Compound	Symmetry	Theory	Result
aluminum tantalum oxide (AlTaO3)	Cm, #8	r²SCANh	volume 10.4 Å³/atom
sodium nickel aluminum oxide (NaNi2AlO6)	Pnma, #62	r²SCAN+U+rVV10	theoretical least direct gap 1.09 eV
MoNiPd intermetallic	Pmmn, #59	r2SCAN meta-GGA	formation energy -0.04 eV/atom
tantalum germanide (TaGe2)	Pnma, #62	DFT-LDA	formation energy -0.24 eV/atom